r²SCAN predicts that LaMg₂As₂ in P3̄m1, No. 164 has a mean atomic volume of 24.1 Å3/atom.

PBEsol predicts that B₃As₂Sb in Imm2, No. 44 (ε_[010] = +3%, uniaxial) has an a-axis length of 3.481 Å, a b-axis length of 10.77 Å, a c lattice constant of 4.891 Å, a ρ_calc of 5.508 g/cm3, a mean nearest-neighbour distance of 2.119 Å and a shortest B nearest-neighbour distance of 2.099 Å.

PBEsol predicts that ScPbO₂F in P2₁/m, No. 11 has a total (electronic + ionic) dielectric constant of 17.9.

MS-B86bl gives CoFeSrSi₂ in I4̄m2, No. 119 (biaxially strained by +1.5% in the (001) plane) a mean atomic volume of 17.1 Å3/atom.